Computed values

Calculations on BaLaHOF2 [No. 129] with HSE yield a theoretical least direct gap of 3.89 eV and a theoretical band gap with spin-orbit coupling of 3.51 eV.
Calculations on NaCa12BiSn4Te18 [No. 123] with HSE yield a theoretical least direct gap of 0.69 eV.